{"compound": "FeIr4Al3", "space_group": "Im-3m", "method": "DFT-r2SCAN", "largest local moment [μ_B]": 3.35, "μ_0M_s [T]": 0.00, "magnitude of the spin polarization at the Fermi level [%]": 0.0, "energy by which FM order is favored over the best competing order [meV per magnetic atom]": -111}
{"compound": "NaCo(CO3)2", "space_group": "R3", "method": "DFT-r2SCAN", "calculated density [g cm⁻³]": 3.32, "energy above the lowest-energy combination of other phases [meV atom⁻¹]": -6, "E_coh [eV atom⁻¹]": 5.32}
{"compound": "sodium manganese nitride NaMnN2", "space_group": "I-42d, no. 122", "method": "DFT-r2SCAN", "formation enthalpy [eV atom⁻¹]": -0.3}
{"compound": "aluminum tungsten oxide AlWO4", "space_group": "P-1, no. 2", "expt.": "AlWO4 (C2/m): density 7.69 g/cm³ (single crystal)", "method": "DFT-HSE06", "computed min. direct gap [eV]": 1.98, "calculated density [g cm⁻³]": 7.78, "energy above the lowest-energy combination of other phases [meV atom⁻¹]": 52}
{"compound": "bismuth oxide fluoride", "space_group": "Ccc2, no. 37", "method": "DFT-HSE06", "formation enthalpy [eV atom⁻¹]": -1.6}
{"compound": "CsNa3O2", "space_group": "P-3m1", "method": "r²SCAN+rVV10", "bulk modulus K [GPa]": 27}
{"compound": "copper cobalt fluoride CuCoF6", "space_group": "C2/m, no. 12", "method": "r²SCAN+U", "energy by which FM order is favored over the best competing order [meV per magnetic atom]": -195}
{"compound": "ScTi2BeC4", "space_group": "Immm", "method": "DFT-r2SCAN", "bulk modulus K [GPa]": 217}
{"compound": "RbAl2I7", "space_group": "Fdd2", "method": "DFT-PBE", "average volume per atom [Å³/atom]": 90}
{"compound": "BiEuO2I", "space_group": "Cmcm, no. 63", "method": "DFT-PBE", "calculated density [g cm⁻³]": 7.44, "energy above the lowest-energy combination of other phases [meV atom⁻¹]": 30, "E_coh [eV atom⁻¹]": 4.21, "density of states at the Fermi level [per eV per atom]": 0.45}
{"compound": "GdB4", "space_group": "P4/mbm", "expt.": "ordered moment 7.14 μB (single crystal, for Gd, low temperature, 11B-enriched, spherical neutron polarimetry)", "method": "DFT-r2SCAN", "largest local moment [μ_B]": 6.99, "μ_0M_s [T]": 0.00, "magnitude of the spin polarization at the Fermi level [%]": 0.0, "energy by which FM order is favored over the best competing order [meV per magnetic atom]": -20}
{"compound": "nickel oxide Ni8O9", "space_group": "P-1, no. 2", "method": "r²SCAN+U", "remark": "the magnetic order is undecided", "largest local moment [μ_B]": 1.67, "μ_0M_s [T]": 0.44, "magnitude of the spin polarization at the Fermi level [%]": 100, "energy by which FM order is favored over the best competing order [meV per magnetic atom]": -10.9}
{"compound": "rubidium copper rhodium chloride Rb2CuRhCl6", "space_group": "Cc, no. 9", "system": "nonmagnetic calculation", "method": "HSEsol", "computed min. direct gap [eV]": 2.32, "calculated density [g cm⁻³]": 3.79}
{"compound": "K2C3O4F6", "space_group": "Pnnm, no. 58", "method": "PBE0", "computed band-gap energy [eV]": 8.4}
{"compound": "TmMgGa", "space_group": "P-62m", "method": "DFT-PBE", "formation enthalpy [eV atom⁻¹]": -0.5}
{"compound": "NH4MoCl4", "space_group": "C2, no. 5", "method": "r²SCAN+rVV10", "calculated density [g cm⁻³]": 2.68, "energy above the lowest-energy combination of other phases [meV atom⁻¹]": 4, "E_coh [eV atom⁻¹]": 3.46}
{"compound": "copper sulfide CuS6", "space_group": "C2, no. 5", "method": "DFT-PBE", "average volume per atom [Å³/atom]": 34}
{"compound": "L11 silver antimony ditelluride", "expt.": "AgSbTe2 (Fm-3m): formation enthalpy -44.5 kJ/mol (298 K, EMF)", "method": "r²SCAN+rVV10", "formation enthalpy [eV atom⁻¹]": -0.1}
{"compound": "strontium manganese hafnium oxide SrMnHf2O6", "space_group": "Pmn21, no. 31", "method": "r²SCAN+U", "largest local moment [μ_B]": 4.29, "μ_0M_s [T]": 0.00, "energy by which FM order is favored over the best competing order [meV per magnetic atom]": -8}
{"compound": "rubidium potassium lutetium bromide RbK2LuBr6", "space_group": "P21, no. 4", "method": "r²SCAN+rVV10", "average volume per atom [Å³/atom]": 35}
{"compound": "MgSO4·5H2O", "space_group": "P-1", "method": "r²SCAN+D3", "formation enthalpy [eV atom⁻¹]": -1.4}
{"compound": "Th3Pd5-type Y3Si5", "method": "DFT-PBE", "computed band-gap energy [eV]": 0.0}
{"compound": "Ca2Co2GaSi3", "space_group": "Amm2", "method": "DFT-r2SCAN", "formation enthalpy [eV atom⁻¹]": -0.5}
{"compound": "Lu-Ni-In compound LuNi4In", "space_group": "F-43m, no. 216", "method": "DFT-r2SCAN", "formation enthalpy [eV atom⁻¹]": -0.4}